According to r2SCAN meta-GGA, V_O–F complex near the a-SiO2/a-InGaZnO4 interface, model 2 (depth in a-InGaZnO4 = 1.3 Å, relative to interface 2) (remark: one site in one model; a lower structure may be missing; not checked against measurements) has a binding energy relative to interstitial F 7.0 Å into amorphous InGaZnO4, bound positive, Fermi level at the amorphous InGaZnO4 valence band edge of 1.83 eV.